{"formula": "TiGeSe", "sg": "P4/nmm, tetragonal", "xc": "r2SCAN meta-GGA", "incompressibility [GPa]": 112}
{"formula": "AgBO2", "sg": "Cc", "case": "(130) surface", "xc": "r2SCAN meta-GGA", "remark": "may be polar", "surface energy [J m-2]": 0.57}
{"formula": "V2PdO6", "sg": "C2/c, monoclinic", "case": "(11-1) slab", "xc": "r²SCAN+U+rVV10", "remark": "perhaps lowered by a distortion", "surface energy [J m-2]": 0.67}
{"formula": "IrMo5V6", "sg": "Immm, orthorhombic", "xc": "r2SCAN meta-GGA", "modulus of elasticity in shear [GPa]": 105, "Young's modulus [GPa]": 275}
{"formula": "Hf2AsP", "sg": "P63/mmc, hexagonal", "case": "(0001) slab", "xc": "r2SCAN meta-GGA", "remark": "on (0001), with the saddle 0.49 eV below the gas", "r2SCAN E_act for surface dissociation of NH3 (gas-phase initial state) [eV]": 0.00}
{"formula": "tetragonal double perovskite GaSr2SbO6", "xc": "an optimally tuned hybrid (PBE-based)", "optimally tuned short-range exact-exchange fraction [%]": 26.8, "second central moment of the Wannier function used in the tuning procedure [Å²]": 1.07}
{"formula": "CsCl-type LiPd", "sg": "Pm-3m", "case": "(110) surface", "xc": "DFT (PBEsol)", "surface energy [J m-2]": 1.17}
{"formula": "IrYbSb", "sg": "Pnma, orthorhombic", "xc": "r2SCAN meta-GGA", "formation energy per atom [eV atom⁻¹]": -0.87}
{"formula": "SnZn3Mg8Te12", "sg": "P1, triclinic", "xc": "r²SCAN+rVV10", "modulus of elasticity in shear [GPa]": 11, "Young's modulus [GPa]": 30}
{"formula": "Si3As4", "sg": "I-42m, tetragonal", "xc": "G0W0@r²SCAN (with r²SCAN's spin-orbit coupling added)", "calculated smallest direct gap from G0W0 with spin-orbit coupling [eV]": 1.27, "calculated minimum direct gap minus fundamental gap from G0W0 with spin-orbit coupling [eV]": 0.37}
{"formula": "Nb3Se2", "sg": "I4/mmm, tetragonal", "case": "scheme: MBD-FI, parts: layers", "xc": "HSE06+MBD-FI", "HSE06 exfoliation energy per unit area with many-body dispersion (MBD-FI) [meV/Å²]": 34.5}
{"formula": "Zn2Zr3O", "sg": "P4132, cubic", "case": "(210) slab", "xc": "r2SCAN meta-GGA", "surface energy [J m-2]": 1.76}
{"formula": "Au5Pd7", "sg": "P4/mmm, tetragonal", "case": "spin polarization neglected", "xc": "r2SCAN meta-GGA", "formation energy per atom [eV atom⁻¹]": -0.08}
{"formula": "half-Heusler SnIrTi", "xc": "r²SCAN+rVV10", "incompressibility [GPa]": 162}
{"formula": "Cu2Tl2GeSe4", "sg": "Ibam, orthorhombic", "xc": "r²SCAN+rVV10", "calculated density [g cm⁻³]": 7.21, "decomposition energy ΔEd (compound minus competing phases) [meV per atom]": 18, "energy of cohesion [eV atom⁻¹]": 3.44}
{"formula": "GaGe2Bi", "sg": "I-42d", "case": "(112) surface", "xc": "RPBE", "remark": "relaxed again to a volume 9% larger than its try's", "DFT (RPBE) adsorption energy for O* [eV]": 0.07}